[r2SCAN+rVV10] C2SO4F4 (space group P2_1/c): mass density = 2.32 g/cm^3, formation energy with respect to competing phases = 191 meV/atom, atomization energy per atom = 4.48 eV atom⁻¹
[DFT (r2SCAN)] NaCu3Sb2 (space group C2/m): shear elastic modulus = 14 GPa, Young's modulus E = 40 GPa